Computed values

crystal  symmetry  method  formation energy per atom [eV per atom]
MnTa3S6  P6322  r2SCAN  -1.28
C7H19Cl2CuN3  P-1  r2SCAN+rVV10  -0.27
AuGeP  R3m  r2SCAN  -0.13
AgBi2PdO6  R3  r2SCAN  -0.77
La2HfIr4Ge3  P-4m2  r2SCAN  -0.92
CaYCuSe3  Cmcm  r2SCAN  -1.74
Zr3Co2PtAl3  P-62m  r2SCAN  -0.71
TaRhZn2  P4mm  r2SCAN  -0.29
hcp Ir  P63/mmc  r2SCAN  0.09
Pr3Ni2Ga2  Pbcm  r2SCAN  -0.50
Nb2Cr3Fe  R-3m  r2SCAN  0.12
CrRhPt2  I4/mmm  r2SCAN  -0.26
La3Pd7B2  R-3m  r2SCAN  -0.67
Au5Ge2Sb2  C2/m  r2SCAN  0.10
Sc2Zn17  R-3m  r2SCAN  -0.21
La4CoRh  C2/m  r2SCAN  -0.28
Ba2Au6Si3  P-62m  r2SCAN  -0.48
ScCrF5  P21/c  r2SCAN+U  -3.58
HfCrRh14  P4/mmm  r2SCAN  -0.20
LaNi3In6  Pmmn  r2SCAN  -0.37
LaPd5Ga7  Imm2  r2SCAN  -0.61
Ti2Mo4Ge3C3  C2/c  r2SCAN  -0.38
RbCaBr2Cl  P4/mbm  r2SCAN+rVV10  -2.34
Sr2MgIr4Ge3  P-4m2  r2SCAN  -0.64